Simulation summary

We ran r2SCAN+rVV10 on BaCd3Te4 (space group P3121) and found that its average volume per atom is 37.3 Å3/atom.
When SrCaBeN₂ (space group #123) is calculated with DFT (r2SCAN), the calculated Kane energy at the minimum direct band gap is 0.00 eV.
When CsBaSb (space group #194) (element: Ba) is calculated with r2SCAN+rVV10, the vdW-corrected r2SCAN ω_min over optical modes at Γ and cell-doubling modes is 24 cm-1.
When Cs₄HfSiP₄ (space group #5) is calculated with r2SCAN+rVV10, the crystal density is 4.23 g/cc, the ΔE vs. competing phases is 25 meV per atom and the cohesive energy is 3.64 eV/atom.
When NaGaS₂ (space group #33) is calculated with DFT (r2SCAN), the static k value is 7.5.
We ran DFT (r2SCAN) on CsCo₂TaSe₆ (space group #5) (without spin polarization) and found that its calculated minimum vertical gap between the valence and conduction bands is 0.73 eV.
When Cs2CaSiO4 (space group Pmn21) (temperature: 300) is calculated with Boltzmann equation in r2SCAN, the average relative linewidth ⟨Γ/ω⟩ at 300 K from the r2SCAN phonon Boltzmann equation is 8.1 %.
When POBr₉ (space group #2) is calculated with r2SCAN+D4, the ΔH_f is -0.37 eV/atom.
When KBBr₄ (space group #88) is calculated with r2SCAN+rVV10, the average volume per atom is 29.6 Å3/atom.
We ran DFT (r2SCAN) on cubic ZrC and found that its orientationally averaged coefficient of linear thermal expansion α_L at 300 K from fully quasiharmonic r²SCAN calculations is 6.0 ×10⁻⁶ K⁻¹ and its r²SCAN percentage of the remaining modes' thermal expansion offset at 300 K by modes that stiffen with increasing volume is 0.0 %. As measured, it has a linear thermal expansion coefficient of 6.7 10⁻⁶/K (face-centred cubic, 293 to 873 K).
When Hf₂Ge (space group #140) is calculated with DFT (r2SCAN), the ΔH_f is -0.72 eV/atom.
When NaMgSb (space group #62) is calculated with r2SCAN+rVV10, the crystal density is 3.60 g/cc, the ΔE vs. competing phases is -122 meV per atom and the cohesive energy is 2.56 eV/atom.